crystal  space group  system  method  energy relative to the unstrained cell [meV/atom]  mean in-plane stress, positive in tension [GPa]
MnFe2Co  P2/m  +1% biaxial strain in the (001) plane  PET-OMat-S (machine-learned potential)  2.020  2.697